First-principles data

Calculations on Ni_Ti in rutile TiO2 (charge -2, spin 1, about D2h symmetry, nucleus: Ni with 6 O at 2.04 to 2.05 Å, part of the defect and with the most spin) with HSE06 (remark: transition-metal guests' couplings missed their lab check; much of the isotropic part may be the PAW potential's error; the orbital term is left out, and may be large) yield a principal ⁶¹Ni hyperfine value (smallest in size) of 62.6 MHz, a principal ⁶¹Ni hyperfine value (middle in size) of 71.4 MHz, a principal ⁶¹Ni hyperfine value (largest in size) of 79.8 MHz and a core-polarization part of the isotropic ⁶¹Ni hyperfine coupling of 86.4 MHz.